First-principles data

We ran DFT-LDA on ScV2Si4 (I4/mmm) (pressurized to 8 GPa) and found that its electronic density of states near the Fermi level (within about 0.2 eV) is 0.622 states/eV per atom.